DFT results

Task: estimate the PBEsol result for Ta6FeSb2 (P-62m) (remark: without LO-TO splitting).
Answer: highest zone-center phonon 259 cm-1

Task: estimate the MACE-MPA-0 (machine-learned potential) result for H₂HfSe (#160) (remark: without LO-TO splitting).
Answer: highest zone-center phonon 1226 cm-1

Task: estimate the PBEsol result for CrNi₆Y (#123) (remark: without LO-TO splitting).
Answer: highest zone-center phonon 289 cm-1

Q: What does PBEsol give for Ga₃Zr₂ (#63) (remark: without LO-TO splitting)?
A: The highest zone-center phonon is 313 cm-1.

Task: estimate the PET-OMat-S (machine-learned potential) result for ordered CuSn₀.₅Si₀.₅P₂ (#82) (remark: without LO-TO splitting).
Answer: highest zone-center phonon 432 cm-1

Task: estimate the r2SCAN result for AlFeRuTi (#216) (remark: without LO-TO splitting).
Answer: highest zone-center phonon 334 cm-1

Q: What does MACE-MPA-0 (machine-learned potential) give for ZrSn2O6 (P-31m) (remark: without LO-TO splitting)?
A: The highest zone-center phonon is 670 cm-1.

Task: estimate the PET-OMat-S (machine-learned potential) result for TiNb2Ge2 (P4/mbm) (remark: without LO-TO splitting).
Answer: highest zone-center phonon 309 cm-1

Q: What does PET-OMat-S (machine-learned potential) give for ZrPdAuTl (F-43m) (remark: without LO-TO splitting)?
A: The highest zone-center phonon is 109 cm-1.

Task: estimate the PET-OMat-S (machine-learned potential) result for CdS₃Sn₃Te (#160) (remark: without LO-TO splitting).
Answer: highest zone-center phonon 257 cm-1

Q: What does PET-OMat-S (machine-learned potential) give for In2PAs (P-3m1) (remark: without LO-TO splitting)?
A: The highest zone-center phonon is 213 cm-1.

Q: What does LDA give for RbRhSe₂ (#166) (remark: without LO-TO splitting)?
A: The highest zone-center phonon is 242 cm-1.

Q: What does MACE-MPA-0 (machine-learned potential) give for MgSn₄Te₅ (#87) (remark: without LO-TO splitting)?
A: The highest zone-center phonon is 152 cm-1.

Task: estimate the rev-vdW-DF2 result for WZrSTe3 (P3m1) (remark: without LO-TO splitting).
Answer: highest zone-center phonon 268 cm-1

Q: What does MACE-MPA-0 (machine-learned potential) give for Sn5SSe3Te (I4mm) (remark: without LO-TO splitting)?
A: The highest zone-center phonon is 200 cm-1.

Q: What does LDA give for AuLi₄ (#87) (remark: without LO-TO splitting)?
A: The highest zone-center phonon is 461 cm-1.